rev-vdW-DF2//r2SCAN+rVV10 run on RuAl(110) with 4.0 chlorine atoms per square nanometre on the terrace, etch step *RuCl3 + *Cl → RuCl4(g) (the Ru is an adatom, and takes Cl from the terrace), 1.00 nm² surface cell (remark: not checked against measurements; a structure isn't fully relaxed; its electronic state is in doubt; r2SCAN+rVV10's magnetism here may be an artefact; the open-shell product is less sure) finished: ΔE to the separated products = 5.47 eV, energy to desorb the gaseous product = 5.97 eV
r2SCAN+rVV10//rev-vdW-DF2 run on F elimination from adsorbed RhF6 to adsorbed RhF5 on Si-terminated RhSi(011) (MnP-type, lattice axes b < a < c) carrying 12.6 H/nm², surface cell area 1.58 nm² (remark: the same calculation in rev-vdW-DF2 missed its lab check on clean surfaces' barriers; it may split as it lands) finished: E_TS − E_IS, with the adsorbed reactant as initial state = 0.20 eV
PBEsol ΔSCF on HSE06 geometries run on amorphous HfO2 on amorphous InGaZn4O7, O atom (bonded to 1 H at 0.98 Å, 1 Ga at 1.99 Å and 1 In at 2.20 Å; bonded to the added H; 5.3 Å into the amorphous InGaZn4O7 from the interface) at Al on Zn's site with added H (charge +2; 3.6 Å into the amorphous InGaZn4O7 from the interface) in a stack (remark: atoms' shifts narrowly missed their lab check; one small model of the interface) finished: defect-induced shift in the O 1s binding energy of the same atom = 2.12 eV, O 1s chemical shift due to initial-state effects, relative to the same atom in the defect-free system = 1.53 eV, core-hole screening contribution to the O 1s shift with respect to the same atom in the absence of the defect = 0.59 eV
optB88-vdW on rev-vdW-DF2 geometries run on bare Ir(111) surface, ordered monolayer of the amine C8H19N (R-NH2 → RNH2*, R = octyl), 2-molecule cell, 4.49 molecules/nm² (remark: this kind of calculation missed its lab check; such changes were mostly too negative; noisy by about 0.05 eV) finished: work function shift ΔΦ on coating = -3.38 eV
RPBE on r2SCAN+rVV10 geometries run on a shorted capacitor of polar (Pca21) Hf0.5Zr0.5O2 (001) between Ta-ended TaN(111) electrodes, 8 cation planes thick, ordered alloy, rock-salt TaN strained to fit the film, abrupt single-domain model, polarization counted from cubic fluorite, with 1/2 O removed for each outermost cation at its top interface, polarized away from the top interface (remark: the same calculation in HSE06 missed its lab check; an electrode reconstructed) finished: Φ_n (P pointing away from the interface) = 1.12 eV, n-type Schottky barrier with polarisation pointing towards the interface = 1.66 eV, p-type SBH (polarization away from the interface) = 3.05 eV, hole barrier Φ_h at the interface with positive bound polarization charge = 2.51 eV
r2SCAN meta-GGA run on a-InGaZnO (In:Ga:Zn = 1:2:1), O atom (bonded to 2 Ga and 1 Zn; 3.09 Å from the defect) at interstitial H (charge -1; as a hydroxyl; nearest metals Ga at 2.5 Å, Ga at 2.5 Å, Ga at 2.8 Å, In at 2.8 Å and In at 3.0 Å) (remark: not checked against measurements; a learned potential made the glass; it may ionize in a larger cell; metals trap two of the electrons, and in HSE06 such forms are almost never as stable as charge +1; includes a lasting rearrangement of the glass; without the cell's charged background, about 0.2 eV higher per unit of positive charge; with the core hole its sign may differ) finished: O 1s XPS binding energy shift (initial-state approximation) referenced to the mean of all O sites in the defect-free film = -0.27 eV, initial-state chemical shift of the O 1s XPS binding energy from the same atom's defect-free value = 0.17 eV
LAK on r2SCAN geometries run on amorphous In-Ga-O with In:Ga = 3:1, H atom (neighbours In at 1.84 Å (which has 6 O), In at 2.15 Å (6 O), In at 2.30 Å (5 O); nearest O at 2.34 and 2.45 Å) at interstitial H (charge -1; as H on metal; nearest metals In at 1.8 Å, In at 2.1 Å, In at 2.3 Å, In at 2.8 Å and In at 3.5 Å) (remark: such values missed their lab check, which had only other elements; a learned potential made the glass; usually not the lowest form at this charge) finished: ²H quadrupole coupling constant C_Q = 0.038 MHz, EFG asymmetry parameter η = 0.32
r2SCAN on HSE06 geometries run on alpha-alumina (space group R-3c), C_Al–Mg_Al center, charge -1, spin 1/2, about C1 symmetry, nucleus: Mg with 6 O at 1.94 to 2.10 Å, part of the defect, 2.96 Å from the atom with the most spin finished: ²⁵Mg quadrupolar coupling constant C_Q = 7.13 MHz, local spin population from Voronoi analysis = 0.002 electrons
r2SCAN-D4//ωB97X-D3(BJ) run on gas-phase dissociative ionization e⁻ + LaEt2(OH) → LaEt(OH) + C2H5⁺ + 2 e⁻ (remark: not checked against measurements) finished: thermodynamic threshold energy at 0 K = 10.57 eV
r2SCAN meta-GGA run on tetragonal indium aluminum phosphide InAlP2 (space group P-4m2), Ge_P finished: nearest-neighbour distance d_NN of Ge (neighbour: Al), charge +1 = 2.46 angstrom, Ge displacement from the ideal lattice site, charge state +1 = 0.23 angstrom
r2SCAN meta-GGA run on near-interface V_O–H defect in the Al2SiO5/GaN(0001) stack, 1.1 Å deep in a-Al2SiO5 on N-face GaN (000-1), interface 2 (remark: one site in one model; not checked against measurements) finished: binding energy E_b referenced to an isolated H atom, positive for a bound state, with the defect charge unchanged at +1 = 3.71 eV, energy cost of removing the bound H as a free atom with E_F at the conduction band edge of GaN = 2.62 eV
HISS run on an N dangling bond (backed by two Si and one Ga) near the interface of Si3N4 on the polar faces of Al0.25Ga0.75N, 1.3 Å into the amorphous Si3N4 from interface 1, the metal face, (0001), of Al0.25Ga0.75N against Si3N4, Fermi level at the VBM of Al0.25Ga0.75N, against H2 molecules (remark: one site in one model; the carrier is trapped on other atoms nearby; not checked against measurements) finished: defect formation energy from the H-passivated site, charge state 0 = 2.28 eV
PBEsol on HSE06 geometries run on HZO (HfZrO4) (space group Pc), La_Hf–Si_Hf center, polar orthorhombic phase, Hf and Zr in alternate (001) planes, charge 0, spin 1/2, about C1 symmetry, nucleus: Hf with 7 O at 2.07 to 2.20 Å, 2.14 Å from the atom with the most spin (remark: a lower, rearranged state exists) finished: local spin population from Voronoi analysis = -0.007 electrons
r2SCAN meta-GGA run on InGaZnO4 in the amorphous phase, O atom (bonded to 2 Ga and 2 Zn; 3.93 Å from the defect) at interstitial H (charge +1; as a hydroxyl; nearest metals In at 2.5 Å, Zn at 2.5 Å, Zn at 2.5 Å, Ga at 2.8 Å and Zn at 3.1 Å) (remark: not checked against measurements; a learned potential made the glass; without the cell's charged background, about 0.2 eV higher per unit of positive charge; with the core hole its sign may differ) finished: O 1s XPS binding energy shift (initial-state approximation) referenced to the mean of all O sites in the defect-free film = 0.73 eV, initial-state chemical shift of the O 1s XPS binding energy from the same atom's defect-free value = 0.14 eV
HSE06+D3(BJ) run on an O dangling bond (backed by two Hf) with added H near the interface of amorphous HfO2 on monolayer MoS2, 1.2 Å into the amorphous HfO2 from interface 1 (remark: one site in one model; a lower structure may be missing; not checked against measurements) finished: binding energy (positive if bound) relative to interstitial H 5.4 Å into the amorphous HfO2 (Fermi level at the VBM of monolayer MoS2) = 0.20 eV, binding energy (positive if bound) relative to interstitial H 5.4 Å into the amorphous HfO2 (Fermi level at mid-gap of monolayer MoS2) = 0.63 eV, binding energy (positive if bound) relative to interstitial H 5.4 Å into the amorphous HfO2 (Fermi level at the CBM of monolayer MoS2) = 0.63 eV
r2SCAN on HSE06 geometries run on zincblende boron nitride, N_B, charge +1, spin 1/2, about C3v symmetry, nucleus: N with 3 N at 1.46 Å, part of the defect, 2.03 Å from the atom with the most spin (remark: in a test radical the isotropic part was over 25% off the all-electron value) finished: isotropic part of the nitrogen-14 hyperfine tensor = 133 MHz, dipolar hyperfine coupling T of ¹⁴N (A∥ = A_iso + 2T) = 19.6 MHz
DD-PBE0 on HSE06 geometries run on HfSiO4 (space group I41/amd), F on O's site next to N on O's site, charge +1, spin 1/2, about Cs symmetry, nucleus: Hf with 6 O at 2.05 to 2.24 Å, 1 N at 2.19 Å and 1 F at 2.61 Å, 2.19 Å from the atom with the most spin (remark: the isotropic part lacks core polarization) finished: A_iso(¹⁷⁷Hf) = -24.5 MHz, axial part (A∥ − A_iso)/2 of the ¹⁷⁷Hf hyperfine tensor = -1.32 MHz
HSE06 hybrid DFT run on zinc-blende SiGe (space group F-43m), Pd on Si's site, an ordered alloy, charge +1, spin 1/2, about C3v symmetry, nucleus: Ge with 3 Si at 2.39 to 2.42 Å and 1 Pd at 2.45 Å, 4.06 Å from the atom with the most spin, mean of 3 alike (remark: sensitive to the k-mesh; rough, as it's sensitive to the k-mesh; the isotropic part lacks core polarization) finished: ⁷³Ge A-tensor principal component with the smallest absolute value = -2.31 MHz, germanium-73 hyperfine tensor eigenvalue with the middle absolute value = -2.81 MHz, principal ⁷³Ge HFCC of greatest magnitude = -7.86 MHz
r2SCAN meta-GGA run on α-quartz SiO2 (space group P3221), S on O's site next to a vacancy of Si, charge 0, C1 symmetry, atom: the defect's S, with 2 O and 1 Si as neighbours (remark: the defect's name may not fit its relaxed structure) finished: largest eigenvalue of the on-site force-constant matrix (all other atoms held fixed) = 33.0 eV/Å², on-site force constant along the intermediate principal axis (all other atoms fixed) = 31.1 eV/Å², self-force constant along the softest principal axis with the rest of the lattice frozen = 16.0 eV/Å²
DFT-LDA run on monolayer AgAlP2S6 in the CuInP2S6 structure, P up, relaxed from a polar starting geometry (remark: the same calculation in r2SCAN+rVV10 missed its lab check; it has no polar well) finished: out-of-plane displacement of the mobile cation from the layer midplane, positive upward = 0.001 angstrom
HSE06 on r2SCAN geometries run on hexagonal AlN (P63mc) with C substituting for 6.25% of the Al atoms (3.0×10²¹ cm⁻³), periodic neutral doping, host r2SCAN lattice, single mirror plane at the site, without spin-orbit coupling (remark: not checked against measurements; one dopant per cell can't show mixed charge states) finished: number of itinerant carriers in the host bands per dopant = 0.00
r2SCAN meta-GGA run on wurtzite AlN (space group P63mc), Ti on Al's site next to interstitial H, charge -1, Cs symmetry, local vibrational mode: the 2nd highest of 3 finished: change in harmonic wavenumber upon deuteration at the defect's H site = -436.6 cm-1, harmonic isotopic frequency ratio ω_H/ω_D (D substituted for the H atom of the defect) = 1.390
DD-r2SCAN run on wurtzite GaN (space group P63mc), O on N's site next to interstitial H, net spin 1 μB at charge +1 and 0 μB at charge 0, in a metastable form at charge +1 (remark: one charge is never the lowest (negative U); the pair isn't bound at some charges; such barriers missed their lab check, and real ones can be far lower) finished: classical electron capture barrier at charge +1 from the configuration coordinate diagram = 0.21 eV, activation barrier for capture of an electron at charge +1, Marcus model = 0.32 eV, Marcus barrier for hole capture in charge state 0 = 0.01 eV
r2SCAN+rVV10 run on a shorted capacitor of wurtzite Al0.67Sc0.33N (0001) between Ti-ended TiN(111) electrodes, 8 cation planes thick, ordered alloy with zigzag chains of the rarer cation, rock-salt TiN strained to fit the film, abrupt single-domain model, with 1/3 H added for each outermost cation at its top interface, polarized away from the top interface, planes counted from the interface that the polarization points away from (remark: not checked against measurements; the electrode is strained by up to 5.6%) finished: avg. cation Bader charge, cation plane no. 1 = 2.18 e, avg. cation Bader charge, cation plane no. 2 = 2.23 e, avg. cation Bader charge, cation plane no. 3 = 2.23 e, avg. cation Bader charge, cation plane no. 4 = 2.23 e, avg. cation Bader charge, cation plane no. 5 = 2.23 e, avg. cation Bader charge, cation plane no. 6 = 2.23 e
HSE06-D3(BJ)//r2SCAN+rVV10 run on glassy ZrF4, reaction Zr(py)* + 4 F* → Zr vacancy + ZrF4(py)(g) (py = pyridine) at a top Zr atom (originally bonded to 6 F), 1.39 nm² surface cell (remark: not checked against measurements; one site of one small amorphous model) finished: energy cost of releasing the etch product from the surface into the gas phase = 3.19 eV
ωB97M(2) with measured sublimation enthalpies run on reaction 1/2 [Cu(Me-amd)]2(g) + 1/2 AlI3(g) → Cu(s) + 1/2 AlI(g) + CH3CHNCH3(g) + HCN(g) + HI(g), Me-amd: N,N'-dimethylacetamidinate (remark: the same calculation in ωB97M-V missed its lab check) finished: change in enthalpy on reaction, ΔH, at 298 K = 3.01 eV
harmonic transition-state theory on r2SCAN+rVV10//rev-vdW-DF2 run on the reaction Ru(acac)2(CO)2* + H* → Ru(acac)(CO)2* + Hacac* on Ru(10-15) precovered with 8.9 H per nm², 1.69 nm² cell, Hacac: acetylacetone (enol), acac: acetylacetonate (remark: the same calculation in rev-vdW-DF2 missed its lab check on clean surfaces' barriers; DFT didn't follow the whole path; may be too fast, as any rise to the separated fragments isn't counted) finished: log10(k_f/s⁻¹) at 200 °C, per site at unit coverages = 2.6, log10(k_f/s⁻¹) at 300 °C, per site at unit coverages = 4.5, log10(k_f/s⁻¹) at 400 °C, per site at unit coverages = 5.9
rev-vdW-DF2 run on MoCl5 adsorbed on Mo(110) precovered with 14.3 Al per nm², 1.12 nm² cell (remark: it may split as it lands) finished: net Bader charge of the adsorbate = -3.25 e, Δφ on adsorption = 0.99 eV, highest unscaled harmonic adsorbate frequency ω_max = 345 cm-1
rev-vdW-DF2 run on OH adsorbed on Rh(211) precovered with 1.7 (MeCp) per nm², 1.78 nm² cell (remark: this method missed its lab check on clean surfaces; the layer has a lower arrangement that the search missed; the clean surface's cell may differ in width) finished: adsorption energy difference from the bare surface (positive if weaker) = -0.04 eV
r2SCAN+rVV10 run on otherwise clean germanium (001)-(2×1) surface, reaction SH* → S* + H* (decomposition of an adsorbed fragment; the group's H moves to a surface Ge atom that is two bonds from its site, and its S atom bonds to a surface Ge atom that is bonded to its site) at the two atoms of one dimer (Ge-SH and Ge-H), 2.56 nm² surface cell finished: ZPE correction to the barrier = -0.08 eV, zero-point energy correction to the reaction energy = -0.01 eV
r2SCAN meta-GGA run on Hf0.5Zr0.5O2 (polar orthorhombic Pca2₁) doped with K on 6.25% of the cation sublattice and charge-balanced by vacancies on 4.69% of O sites, fully relaxed, one Hf15Zr15K2O61 special quasirandom structure (SQS), single-domain, x_1 along the long axis and x_3 along P, with P referenced to fluorite (remark: not checked against measurements; a more distorted form of the stress-free polar phase is lower) finished: piezoelectric strain constant d33 = -1.0 pm/V, piezoelectric strain constant d31 = -2.5 pm/V, piezoelectric strain constant d32 = -3.8 pm/V, piezoelectric strain constant d15 = -3.3 pm/V, piezoelectric strain constant d24 = 5.9 pm/V, piezoelectric strain coefficient d33,f of a laterally clamped film, along c = -3.03 pm/V
r2SCAN meta-GGA run on amorphous In2O3, In atom (bonded to 5 O; 3.20 Å from the defect) (the higher in shift of 2 such) at interstitial H (charge -1; as H on metal; nearest metals In at 1.8 Å, In at 2.0 Å, In at 3.1 Å, In at 3.2 Å and In at 3.2 Å) (remark: not checked against measurements; a learned potential made the glass; usually not the lowest form at this charge; without the cell's charged background, about 0.2 eV higher per unit of positive charge; with the core hole its sign may differ) finished: In 1s XPS binding energy shift (initial-state approximation) referenced to the mean of all In sites in the defect-free film = 0.07 eV, initial-state chemical shift of the In 1s XPS binding energy from the same atom's defect-free value = -0.11 eV